Simulation summary

Crystal; Symmetry; Method; Remark; Result
lanthanum nickel rhodium oxide (La₂NiRhO₆); P2₁/c; r2SCAN+U; -; "site-averaged Ni spin moment (incl. induced contributions) 2 μ_B; site-averaged Rh spin moment (incl. induced contributions) 1 μ_B"
Na₂Mn(CO₃)(SO₄); P2₁/m; r2SCAN+U; -; site-averaged Mn spin moment (incl. induced contributions) 5 μ_B
InVF3; C2/m; r2SCAN+U+rVV10; -; site-averaged V spin moment (incl. induced contributions) 3 μ_B
AuSiF₆; P1̄; DFT (r2SCAN); -; site-averaged Au spin moment (incl. induced contributions) 1 μ_B
lanthanum europium hydride (La₂EuH₈); Immm; r2SCAN+U; -; site-averaged Eu spin moment (incl. induced contributions) 6.99 μ_B
TaVRhIr; I-4m2; DFT (r2SCAN); -; site-averaged V spin moment (incl. induced contributions) 1.7 μ_B
CsMnScCl6; P312; r2SCAN+U+rVV10; -; site-averaged Mn spin moment (incl. induced contributions) 5 μ_B
scandium iron germanide (Sc₃Fe₂Ge₃); Cmcm; DFT (r2SCAN); With all its spins parallel, the crystal lies 26 meV per spin above this order in r2SCAN, which is far less than in the model. So its spins don't follow the model, and none of these values can be relied on; site-averaged Fe spin moment (incl. induced contributions) 1.69 μ_B
V6CoAu; Pm-3; DFT (r2SCAN); -; "site-averaged V spin moment (incl. induced contributions) 0.65 μ_B; site-averaged Co spin moment (incl. induced contributions) 0.88 μ_B"
zinc vanadium oxide (ZnVO₃); P1̄; r2SCAN+U; -; site-averaged V spin moment (incl. induced contributions) 1 μ_B
chromium(III) arsenate (CrAsO₄); I4₁md; r2SCAN+U; -; site-averaged Cr spin moment (incl. induced contributions) 3 μ_B
TiNi₅Al₄ intermetallic; P4/mmm; DFT (r2SCAN); -; site-averaged Ti spin moment (incl. induced contributions) 0.93 μ_B